Calculated properties

Crystal & Case & Functional & Remark & Result \\
\hline
tetragonal P4mm BaTiO$_3$(001) ferroelectric capacitor with Pd(001) electrodes under short-circuit boundary conditions & 16 cation planes thick, ending in TiO2 below and BaO above, fcc Pd strained to fit the film, abrupt single-domain model, polarized toward the top interface, reached by spontaneous reversal from the opposite polarity & TASK on r²SCAN+rVV10 geometries & the same calculation in HSE06 missed its lab check & electron barrier height for polarization directed away from the interface 0.75 eV; Φ$_n$ (P pointing toward the interface) 0.83 eV; hole injection barrier at the electrode from which the polarization points away 1.88 eV; Schottky barrier for holes Φ$_{Bp}$ (P toward the contact) 1.80 eV \\
Si(100)-(2×1), with one NH2 and one H on each dimer, and every NH2 on the same side of the row & recoil ejection of NH2 from the surface, kick along the outward normal to the group NH2 as a whole, which has 1 N-Si bond to the surface and whose N lies 0.61 Å below the highest atom, 1.18 nm² cell at 0 K, one trajectory after a recoil of 4.814 eV & r²SCAN molecular dynamics & - & normal kinetic energy of NH$_2$ at 7.41 fs 3.44 eV; normal kinetic energy of NH$_2$ at 16.19 fs 1.91 eV; normal kinetic energy of NH$_2$ at 28.19 fs 0.98 eV; normal kinetic energy of NH$_2$ at 46.19 fs 0.58 eV \\